According to r2SCAN, MgCd2Hg2S5 (space group R3m) (at 6 gigapascals) has a mean atomic volume of 23 A^3/atom.
According to SevenNet-0 (machine-learned potential), Pt2Ni3TiAl6 (space group Amm2) (uniaxial strain ε = +1.5% along [100]) (remark: doubtful: it relaxed to a cell whose proportions differ from the given one's by over 8%) has an E(ε) − E(0) of 0.707 meV per atom and a uniaxial stress (+ tensile, − compressive) of 1.028 GPa.